GGA-PBEsol predicts that a (110) slab of Ir3Ni in P4/mmm (7.6 Å film) has a density of states within about 0.2 eV of the Fermi energy of 1.563 states/eV per atom.